formula & space group & system & functional & volume [Å³ per atom] \\
\hline
orthorhombic FePtNi$_{2}$ & No. 47 & - & EAM (force field) & 11.5 \\
rhombohedral MoSi$_{7}$C$_{8}$ & No. 160 & +1% strain applied along the [0001] axis & DFT (PBEsol) & 10.7 \\